r2SCAN ΔSCF on r2SCAN+rVV10 geometries gives a Cl atom (in Cl3Hf; bonded to Hf; one of 3 alike) of the adsorbed product of the step O-H* + HfCl4 → O-HfCl3* + HCl on (101) surface of α-cristobalite SiO₂ bearing 2.4 trimethylsiloxy and 2.4 OH groups per square nanometer (surface concentration Γ = 0.61 nm⁻²) (remark: not checked against measurements; one of several forms of this termination; the product may have lower forms) a Cl 2p3/2 core-level shift (CLS) from the line of Cl bound to Hf in gas-phase HfCl₄ of -1.60 eV, an initial-state contribution to the Cl 2p3/2 core-level shift relative to Cl bonded to Hf in gas-phase HfCl₄ of -0.64 eV and a final-state term of ΔBE(Cl 2p3/2) vs. gas-phase HfCl₄ (reference Cl bonded to Hf) of -0.96 eV.
rev-vdW-DF2//r2SCAN+rVV10 predicts that MeOH adsorbed on amorphous HfO2 with 6.7 F per nm² (adsorbed as the whole molecule, 0.84 per square nanometre) (remark: not checked against measurements; one small patch, and a learned potential made the glass; the surface is metastable, as it has a lower form; a bond of the surface opens) has a ΔE_ads (negative means binding) of -1.33 eV.